Computed values

Compound & Symmetry & Case & Theory & Remark & Result \\
\hline
CdSb$_2$O$_6$ & P$\bar{3}$1m & Mo$_\text{Sb}$, 1/6 substitution & vdW-DF & - & net magnetic moment of the simulation cell (spin only) 0.926 μB; maximum site-projected spin moment 0.639 μB \\
ZnCr2SnO6 & R3 & N substituting for O (site 2 of 2), 1 in 24 & N12 & - & net magnetic moment of the simulation cell (spin only) 23 μB; maximum site-projected spin moment 2.781 μB \\
ordered Ge$_{0.875}$Si$_{0.125}$ & Pm & neutral V$_\text{Ge}$ (site 1 of 14), periodic cell with 32 atoms & PBEsol & doubtful & net magnetic moment of the simulation cell (spin only) 0.182 μB; maximum site-projected spin moment 0.024 μB \\
Ba$_2$VS$_4$ & P2$_1$/m & neutral v$_\text{S}$ (site 1 of 3), periodic cell with 28 atoms & HSE03 & - & net magnetic moment of the simulation cell (spin only) 6 μB; maximum site-projected spin moment 1.694 μB \\
HfSe & I4$_1$md & Bi$_\text{Hf}$, 1/18 substitution & r2SCAN & doubtful: the moment doesn't fit the electron count, so bands are partly filled on this k-mesh & net magnetic moment of the simulation cell (spin only) 0.641 μB; maximum site-projected spin moment 0.072 μB \\
beta′-MoO3 & P21/c & Ru substituting for Mo (site 2 of 2), 1 in 8 & r2SCAN & - & net magnetic moment of the simulation cell (spin only) 2 μB \\
NaLuPd$_6$O$_8$ & Pm$\bar{3}$ & neutral Na$_\text{Pd}$, periodic cell with 32 atoms & r²SCAN+D3(BJ)-ATM & doubtful: the moment doesn't fit the electron count, so bands are partly filled on this k-mesh & net magnetic moment of the simulation cell (spin only) 0.520 μB; maximum site-projected spin moment 0.057 μB \\
ordered W$_{0.5}$Mo$_{0.5}$S$_{0.5}$Te$_{1.5}$ & P3m1 & P$_\text{S}$ (next to 3 Mo), 1/6 substitution & HSE06 & doubtful & net magnetic moment of the simulation cell (spin only) 0.500 μB; maximum site-projected spin moment 0.115 μB \\